sphalerite-type cadmium selenide, +1.5% uniaxial strain along [111] by Stillinger-Weber (force field) → elastic strain energy 1.693 meV/atom, uniaxial stress σ (positive in tension) 1.309 GPa
HgN4H8Cl2 [C2/m] by PET-OMat-S+D3(BJ) (machine-learned potential) → enthalpy of formation -0.39 eV atom⁻¹
MnTe$_4$Ti [C2/m], at 8 GPa by r2SCAN → DOS within ~0.2 eV of E$_F$ 0.381 states/eV per atom, spin polarization ratio near the Fermi energy 47.47 %, maximum atom-resolved spin moment 3.513 Bohr magnetons
Cu2HgGeSe2Te2 [C2] by MACE-MPA-0 (machine-learned potential) → modulus of rigidity (Hill average) 17.09 GPa, VRH Young's modulus 45.50 GPa, Poisson's ratio (Voigt–Reuss–Hill average) 0.332, aggregate compressional wave velocity V$_P$ 3.290 km/s, transverse wave speed c$_T$ in a polycrystalline solid 1.652 km/s, Debye temperature derived from elastic moduli 183.9 K
Na3P [Pm-3m] by r2SCAN → hole effective mass m$_h$* harmonically averaged over directions 1.481 m_0, modulus of rigidity (Hill average) 6.83 GPa, VRH Young's modulus 17.69 GPa, stiffness matrix element C11 41.80 GPa, stiffness matrix element C12 0.74 GPa
SnTe2 [Pa-3], -3% biaxial strain in the (111) plane by PET-OMat-S (machine-learned potential) → elastic strain energy 5.036 meV/atom, mean in-plane stress σ$_∥$ (positive = tensile) -0.759 GPa
C$_2$In$_2$TaTi$_3$ [P3m1] by PBEsol+DMFT → theoretical electronic band gap 0.00 eV
FeNbO$_6$Pb$_2$ [Fm$\bar{3}$m], +2.4% uniaxial strain along [110], other dimensions held by HSE06 (remark: not the ground state) → magnetic moment 0.50 μB per atom
O$_6$SnSrZr$_2$ [R3] by HSE06 → lattice parameter a 5.553 angstrom, cell length c 18.00 angstrom, mass density 5.024 g cm⁻³, nearest-neighbor distance averaged over all atoms 2.121 angstrom, shortest Sn nearest-neighbour distance 2.154 angstrom, longest Sn bond length in the first coordination shell 2.154 angstrom
MnNi$_4$Pt$_3$ [P4/mmm], -1% biaxial strain in the (001) plane by r2SCAN (remark: not the ground state) → theoretical electronic band gap 0.00 eV
As$_2$CrPt$_3$ [Ibam] by r²SCAN+rVV10 (remark: not the ground state) → DOS within ~0.4 eV of E$_F$ 0.538 states/eV per atom, spin polarization ratio near the Fermi energy 0.87 %, maximum atom-resolved spin moment 2.834 Bohr magnetons
ScLiHfSe4 [Imma] by r2SCAN → enthalpy of formation -1.72 eV atom⁻¹